DFT results

La2Rh4NiPdB2 (No. 139) was studied in r2SCAN+rVV10+SOC, where its electronic density of states near the Fermi level (within about 0.2 eV) equals 0.155 states/eV per atom.